Computed values

We ran rev-vdW-DF2 on H loss from Ru(C6H6)(chd)* to give Ru(cyclo[CCHCHCHCHCH])(chd)*, with H left adsorbed, on Ru(10-15) already covered by 5.9 adsorbed NH per nm² (1.69 nm² cell, chd: 1,3-cyclohexadiene) (remark: the layer rearranges into a higher form than its reference, and a lower one may exist; the search may have missed a lower arrangement of the layer) and found that its dTS(C-H), breaking bond is 1.65 Å, its absolute value of the transition-state imaginary frequency, frozen slab is 704 cm-1, its net Bader charge on the adsorbate in the activated complex is -0.62 e and its ZPE difference between transition state and initial state is -0.20 eV.